formula; space group; case; theory; remark; work function [eV]
(10-10) trigonal Ni2AgIn2 surface; P-3m1; 11.2 Å thick; HSE06; -; 4.18
(110) monoclinic Pd7Au3 surface; C2/m; 7.6 Å thick; r2SCAN; -; 5.09
(10-10) hexagonal ScCuGe surface; P-62m; 5.6 Å thick; HSE06; -; 3.25
(110) tetragonal ScHfAu4 surface; P4/mmm; 5.0 Å thick; r2SCAN+D3(BJ); -; 4.40
(0001) hexagonal Au2In3 surface; P6_3/mmc; 19.9 Å thick; r2SCAN+D3(BJ); -; 3.83
Ni2InGa2; -; slab cut parallel to the (10-10) plane, thickness ≈ 11 Å, indices referred to the ordered cell, Zn substituted for the outermost Ga; PBEsol; -; 4.62
(110) tetragonal Ti3Cu2Ga surface; P4/mmm; 7.9 Å thick; PBEsol; -; 4.02
(10-11) rhombohedral Ti2Au2C surface; R-3m; 10.5 Å thick; r2SCAN; -; 3.78
(110) cubic ZrCu2In surface; Fm-3m; 4.5 Å thick; SG4; -; 4.05
Co2Pt2NiAl; -; slab cut parallel to the (010) plane, thickness ≈ 7 Å, indices referred to the ordered cell, Cu substituted for the outermost Al; HISS; doubtful; 4.46
AlB2As3; I-4m2; (100) surface, 5.3 Å film; HSE06; doubtful; 4.92
MnAuAg; I4mm; (110) surface, 11.8 Å film; HSE06; -; 4.35
(110) tetragonal MgTiCuIn surface; P4mm; 6.4 Å thick; PBEsol; -; 3.99
(100) tetragonal ordered Ta0.5Nb0.5Se4 surface; P422; 17.6 Å thick; PBEsol; -; 5.32
Zr2BN; Cmcm; (001) surface, 8.0 Å film; r2SCAN+SOC; -; 3.17
Ba3Au4; -; slab cut parallel to the (010) plane, around 12 angstroms thick, outermost gold swapped out for silver; PBEsol; -; 2.76
tetragonal V2Se; P4/nmm; free-standing 2D crystal, 3 monolayers; rVV10; -; 4.17
(101) tetragonal YScAs surface; P4/nmm; 14.4 Å thick; HSE06; -; 2.76
AuAg4; R-3m; (10-11) surface, 9.9 Å film; PBEsol; -; 4.48
(010) monoclinic Pd5Se surface; C2/m; 10.8 Å thick; PBEsol; -; 5.10
(010) monoclinic Y6As5Bi surface; C2/m; 18.6 Å thick; BEEF-vdW; -; 3.89
(010) monoclinic TiCoNi4Al4 surface; Cm; 4.1 Å thick; mBEEF; -; 4.86
(110) tetragonal Ti3Fe2Pd surface; P4/mmm; 8.1 Å thick; r2SCAN; -; 4.34
(111) cubic Sc6Ga2N surface; Fm-3m; 15.0 Å thick; SOGGA; -; 3.77
(110) tetragonal Mg2Sc2Pd surface; I4/mmm; 9.2 Å thick; r2SCAN; -; 3.50
YCuIn; P-62m; (10-10) surface, 19.3 Å film; r2SCAN+D3(BJ)-ATM; -; 3.35
(100) tetragonal CaPt2AlGe surface; P4/nmm; 4.1 Å thick; rMS-RPBEl; -; 3.41
As2S2Se; -; Pb atom occupying an As lattice site (Pb_{As}) (site 2 of 2) in a sheet, 1/8 substitution; optB86b-vdW; doubtful; 5.86
Ti4GaC2As; P-6m2; (11-20) surface, 4.6 Å film; PBEsol; -; 3.88
Mg5Zn4; I4/mmm; (100) surface, 13.1 Å film; r2SCAN; -; 3.65
(010) monoclinic La8Al2Ge surface; C2/m; 7.8 Å thick; r2SCAN; -; 3.11
(11-20) rhombohedral Ga4BAs3Sb2 surface; R3m; 6.0 Å thick; PBEsol; doubtful; 4.88